Simulation summary

compound  space group  theory  volume [Å³/atom]
CdHg3ZnTe5  R3m  r2SCAN  34.0
Ti3WCo2  P4/mmm  SevenNet-0 (machine-learned potential)  14.2